First-principles data

* CaTi4Se8 [R-3m]: GGA-PBE (remark: doubtful) density of electronic states g(E) within roughly 0.4 eV on either side of the Fermi level 0.518 states/eV per atom